The band of the bend of OH bonded to Si (the highest in wavenumber of 3 such; 2 modes per cell) at the reacting site after the step Ge-O-H* + HfCl4 → Ge-O-HfCl3* + HCl (earlier: GeCl4 binds at O-H and loses Cl as HCl, then H2O replaces the grafted group's Cl with OH, releasing HCl (three times)) on α-cristobalite SiO2(101) with 4.9 single silanols per nm² (1.6 nm² cell) was studied in DFT-PBEsol (remark: not checked against measurements; the product may have lower forms), where its infrared intensity per cell for polarization perpendicular to the surface equals 36 km/mol.